When iridium incorporated on the carbon sublattice in 4H-SiC (4H polytype, quasi-cubic (k) C site, charge +1) is calculated with r2SCAN meta-GGA, the distance of the iridium atom from its nominal lattice position is 0.07 angstrom.